Calculated properties

r2SCAN+rVV10 run on Zn3(AsO4)2 (space group P21/c) finished: volumetric mass density = 4.66 g/cc, ΔE vs. competing phases = 14 meV per atom, E_coh per atom = 4.17 eV per atom [expt.: Zn3(AsO4)2 (phase not stated): density = 4.913 g/cm³ (288 K)]
r2SCAN run on Hf3Pd12Hg (space group P4/mmm, #123) finished: volumetric mass density = 13.14 g/cc, ΔE vs. competing phases = -2 meV per atom, E_coh per atom = 5.03 eV per atom, DOS at EF = 0.20 per eV per atom